Calculated properties

At the rev-vdW-DF2 level, the reaction Ir(C2H4)2(acac)* + H* → Ir(C2H4)2* + Hacac* on Ir(211) (Hacac: acetylacetone (enol), acac: acetylacetonate) (remark: this method missed its lab check; DFT didn't follow the whole path) shows an activation barrier with respect to the separately adsorbed reactants of 0.81 eV.

According to optB88-vdW//rev-vdW-DF2, the reaction H2* + Cl* → HCl* + H* on Al-terminated D023-ZrAl3(110) (remark: the same calculation in rev-vdW-DF2 missed its lab check; DFT didn't follow the whole path) has an activation barrier with respect to the separately adsorbed reactants of 1.57 eV.